HfO4Zr (Pc, no. 7), iron at the hafnium position, net spin 5 μB at charge -1 and 4 μB at charge -2 / hybrid DFT (HSE06) (remark: the host also self-traps holes; such values missed their lab check) / emission bandwidth at 0 K for hole capture by a center of charge -2 0.55 eV
HfO4Si (I41/amd, no. 141), scandium at the silicon position / DFT (r2SCAN) (remark: this charge state isn't settled) / nearest-neighbour Sc–O distance, charge state +3 1.90 angstrom / Sc dopant offset from the lattice site at q = +3 1.66 angstrom / nearest-neighbour Sc–O distance, charge state +2 1.89 angstrom / Sc dopant offset from the lattice site at q = +2 1.38 angstrom / nearest-neighbour Sc–O distance, charge state -1 1.89 angstrom / Sc dopant offset from the lattice site at q = -1 0.00 angstrom
amorphous Ga2O3, O atom (neighbours Ga at 1.90 Å (which has 4 O), Ga at 1.93 Å (4 O), Ga at 1.96 Å (5 O); 2.3 Å from the defect) at an O vacancy holding one H (charge +1; as H on metal; the missing O was bonded to 3 Ga; nearest metals Ga at 1.9 Å, Ga at 1.9 Å, Ga at 2.2 Å, Ga at 3.2 Å and Ga at 3.4 Å) / DFT (r2SCAN) (remark: not checked against measurements; a learned potential made the glass; without the cell's charged background, about 0.2 eV higher per unit of positive charge; with the core hole its sign may differ) / O 1s BE shift (initial state only) vs. mean O BE of the defect-free film 0.62 eV / initial-state ΔBE(O 1s) vs. the same atom without the defect 0.96 eV
transition state for the gas-phase ligand-exchange reaction RhCl3 + GeH4 → RhHCl2 + GeH3Cl, singlet path, step 1 of 2 / ωB97X-D3(BJ) / imaginary frequency ν‡ (absolute value) 115 cm-1 / Rh···Ge separation in the additional bonding contact between the reactants 2.69 angstrom / bond order (Mayer) of the additional Rh···Ge bonding interaction between the reactants 0.37 / Hirshfeld partial charge summed over the first reactant's atoms -0.15 e
gaseous TeH(SMe), name: hydrido(methanethiolato)tellurium / G0W0@ωB97X-D3(BJ)//ωB97X-D3(BJ) / ionization energy of occupied level 1, counted from the highest, degenerate levels grouped 8.5 eV
CCHCHCHCC(a) → CCCHCHCC(a) + H(a) on the Ir(100) facet / RPBE//rev-vdW-DF2 (remark: not checked against measurements) / surface reaction energy ΔE, each adsorbate in its own cell -0.27 eV
abstraction reaction of Al(CH3CH(CH3)O)(CH3)2 with CF3 in the gas phase, yielding Al(CH3CH(CH2)O)(CH3)2 and CHF3 / CCSD(T)//ωB97X-D3(BJ) / Δ_rH(298 K) -16.9 kJ/mol
amorphous InGaZnO4 surface with 6.9 OH groups per nm², band of the O-H stretch of OH bonded to Ga (one mode per cell) at the reacting site before the step O-H* + Si(OEt)4 → O-Si(OEt)3* + EtOH, 1.2 nm² cell / r2SCAN+rVV10 (remark: such values missed their lab check in r2SCAN+rVV10; one small patch, and a learned potential made the glass) / harmonic wavenumber 3814 cm-1 / anharmonic wavenumber estimated from a Morse potential 3628 cm-1 / ω_harm (D in place of H) 2776 cm-1
bare wurtzite ZnO(10-10), ordered monolayer of the carboxylic acid C5H10O2 (R-COOH → RCOO* + H*, R = butyl, H* on a surface anion), 3.98 molecules per nm², 2 per cell / rev-vdW-DF2 (remark: this kind of calculation missed its lab check; such changes were mostly too negative) / change in work function after coating, taken as the vacuum-level step with band bending neglected -0.56 eV
wurtzite InN (P63mc), La on In's site, neutral, averaged over directions / HSE06 (partly with r2SCAN force constants) + T-matrix and Boltzmann transport (remark: the same calculation in r2SCAN missed its lab check) / κ_ph (T = 300 K, n_def = 1 × 10¹⁷ cm⁻³) 132 W/m-K / lattice thermal conductivity at 300 K for a defect concentration of 1 × 10¹⁸ cm⁻³ 131 W/m-K / lattice thermal conductivity at 300 K for a defect concentration of 1 × 10¹⁹ cm⁻³ 119 W/m-K / lattice thermal conductivity (LTC) with 1 × 10^20 defects/cm^3 at T = 300 K 76.7 W/m-K / 300 K lattice thermal conductivity at a defect density of 1E21 cm-3 27.1 W/m-K
monolayer of WSe2, one impact of a neutral 25 eV H atom, incident along the normal, on a line that passes 0.51 Å from Se at the top and 1.48 Å from W 1.7 Å below the top, slab at 0 K, depths below the host's highest atom, negative above it / r2SCAN molecular dynamics (remark: the pseudopotentials make the closest collision's repulsion too low; one trajectory, not a mean) / depth of the projectile at t = 6.2 fs -0.28 angstrom / depth of the projectile at t = 7.4 fs -0.21 angstrom / depth of the projectile at t = 7.7 fs -0.24 angstrom / depth of the projectile at t = 8.9 fs -0.56 angstrom / depth of the projectile at t = 10.8 fs -1.24 angstrom / depth of the projectile at t = 13.6 fs -2.28 angstrom
model 3 of the SiO2/Si(001) interface, Si atom (bonded to 1 H at 1.47 Å and 3 Si at 2.32 to 2.33 Å; bonded to the added H; 2.1 Å into the Si from the interface) at a Si vacancy with added 4 H (charge 0; 3.4 Å into the Si from the interface) in a stack / PBEsol ΔSCF on HSE06 geometries (remark: atoms' shifts narrowly missed their lab check; one small model of the interface; the frozen core made Si's shifts 12% too large in test molecules) / Si 2p binding energy shift with respect to the same atom without the defect -0.06 eV / initial-state part of the defect-induced Si 2p BE shift (same atom, with vs. without the defect) -0.29 eV / final-state relaxation contribution to the Si 2p BE shift vs. the same atom with no defect 0.23 eV
amorphous In-Ga-Zn-O (In:Ga:Zn = 1:2:1), Zn atom (bonded to 5 O; 3.38 Å from the defect) at an O vacancy (charge +2; the missing O was bonded to 1 In, 2 Ga and 1 Zn; nearest metals In at 2.2 Å, Ga at 2.3 Å, Ga at 2.3 Å, Zn at 2.4 Å and Ga at 3.2 Å) / DFT (r2SCAN) (remark: not checked against measurements; a learned potential made the glass; includes a lasting rearrangement of the glass; without the cell's charged background, about 0.2 eV higher per unit of positive charge; with the core hole its sign may differ) / Zn 1s BE shift (initial state only) vs. mean Zn BE of the defect-free film -0.23 eV / initial-state ΔBE(Zn 1s) vs. the same atom without the defect 0.29 eV
bare In0.5Ga0.5As(110), surface Ga atom (bonded to 3 As, and to C of the adsorbate; 0.7 Å below the adsorbate-free surface's top heavy atom) beside intact adsorbed CO, coverage 0.69 per nm² / HSE06 ΔSCF on r2SCAN+rVV10 geometries (remark: its lab check passed, but had no case like this; the alloy is an ordered stand-in) / ΔBE(Ga 2p3/2) vs. the substrate peak 0.26 eV
amorphous Ga-Zn oxide (Ga:Zn = 1:1), O atom (bonded to 2 Ga and 1 Zn at 1.83 to 2.03 Å) (the lower in coupling of 2 such), defect-free, quenched sample 6 / r2SCAN with semicore states (remark: such values missed their lab check; a learned potential made the glass; the sign means little, as η is near 1) / nuclear quadrupole coupling constant C_Q of ¹⁷O 4.58 MHz
interstitial O near the polar-face SiO2/4H-SiC interfaces, model 3, 0.7 Å into the amorphous SiO2 from interface 1, the Si face, (0001), of 4H-SiC against SiO2, bonded to 1 C + 1 Si at charge +2, bonded to 2 Si at charge -2 / hybrid DFT (HSE06) (remark: one site in one model; shallow levels aren't counted) / trap charge state in equilibrium with E_F at E_v of 4H-SiC 2 e / stable defect charge in the n-type limit (E_F = E_CBM) of 4H-SiC 0.00 e
wurtzite ZnS with Cd on 4.17% of the cation sites, stress-free, one quasi-random Zn46Cd2S48 cell, single domain / DFT (LDA) (remark: not checked against measurements) / piezoelectric coefficient e33 0.21 C/m² / piezoelectric coefficient e31 -0.17 C/m² / piezoelectric coefficient e15 -0.11 C/m² / piezoelectric modulus e31,f of a laterally clamped film -0.24 C/m²
Si3N4 on polar Al0.25Ga0.75N surfaces, Ga atom (bonded to 3 N at 1.94 to 1.98 Å; 1.9 Å from the defect's centre; 4.0 Å into the Al0.25Ga0.75N from the interface at the N face (000-1) of Al0.25Ga0.75N) at an N vacancy (charge +1; 3.3 Å into the Al0.25Ga0.75N from the interface at the N face (000-1) of Al0.25Ga0.75N) in a stack / PBEsol ΔSCF on HSE06 geometries (remark: atoms' shifts narrowly missed their lab check; one small model of the interface) / Ga 2p binding energy shift with respect to the same atom without the defect 0.37 eV / initial-state part of the defect-induced Ga 2p BE shift (same atom, with vs. without the defect) 0.81 eV / final-state relaxation contribution to the Ga 2p BE shift vs. the same atom with no defect -0.44 eV
α-Al2O3 (R-3c), Ga on Al's site next to La on Al's site, in its lowest form at each charge / hybrid DFT (HSE06) (remark: the supercell may bias an open shell's anisotropy; not checked against measurements) / change in charged-state formation energy at E_F = VBM, q = +1, hydrostatic ΔV/V = -1.5% 522 meV / change in charged-state formation energy at E_F = VBM, q = +1, hydrostatic ΔV/V = +1.5% -511 meV / formation enthalpy change of the defect in charge state +1 with -2% equibiaxial strain in the (001) plane, Fermi energy at the valence-band edge 1401 meV / formation enthalpy change of the defect in charge state +1 with +2% equibiaxial strain in the (001) plane, Fermi energy at the valence-band edge -1118 meV / formation enthalpy change of the defect in charge state +1 with uniaxial loading along [100] to -1% strain, preferred orientation, Fermi energy at the valence-band edge 210 meV / formation enthalpy change of the defect in charge state +1 with uniaxial loading along [100] to +1% strain, preferred orientation, Fermi energy at the valence-band edge -239 meV
amorphous HfO2 between TaN(001) electrodes with 4.8 more O per nm², Ta atom (bonded to 5 N at 2.21 to 2.26 Å and 1 Ta at 2.87 Å; 3.0 Å from the defect's centre; 2.1 Å into the electrode from the electrode's outer plane) at O on N's site (0.9 Å outside the electrode's outer plane) in a stack / r2SCAN ΔSCF (remark: atoms' shifts narrowly missed their lab check; one small model of the interface; the stack has a lower, rebuilt form) / Ta 4f binding energy shift with respect to the same atom without the defect -0.24 eV
fluorinated (-111) face of monoclinic-phase HfO2 carrying 18.3 fluorine atoms per square nanometer, surface F atom (bonded to 2 Hf, and to Zr of the adsorbate; 0.4 Å below the adsorbate-free surface's top heavy atom; F-Hf 2.05 to 2.57 Å, F-adsorbate Zr 2.50 Å) beside intact adsorbed Zr(NMe2)4, coverage 0.76 per nm² / HSE06 ΔSCF on r2SCAN+rVV10 geometries (remark: its lab check passed, but had no case like this; the surface is metastable, as it has a lower form; a bond of the surface opens) / F 1s BE (vs. E_vac of the adsorbate-free surface, one-point calibration to experiment) 692.38 eV
(10-15) symmetric tilt grain boundary about the [1-210] axis in hcp Ti / LDA + Landauer transport (remark: the same calculation in r2SCAN missed its lab check; its magnetic state is unsure) / spin-up specific resistance 3.72 fΩ m² / specific resistance of the spin-down channel 3.72 fΩ m²
CoF2(110), reaction Co* + 2 F* + CH4(g) → Co vacancy + CoF(CH3)(g) + HF(g) at a top Co atom (originally bonded to 5 F), 1.25 nm² cell / HSE06-D3(BJ)//r2SCAN+rVV10 (remark: r2SCAN+rVV10 missed its lab check on which materials etch) / overall reaction energy per atom removed 5.62 eV
clean β-Si3N4(0001) surface, C atom (bonded to 3 H and N; C-N 1.49 Å; one of 2 alike) of intact adsorbed ZrCp(NMe2)3, coverage 0.67 per nm² / PBEsol ΔSCF on r2SCAN+rVV10 geometries (remark: its lab check passed, but had no case like this; the surface is metastable, as it has a lower form; partly dissociated, with a bond stretched by over 18%) / C 1s BE (vs. E_vac of the adsorbate-free surface, one-point calibration to experiment) 291.13 eV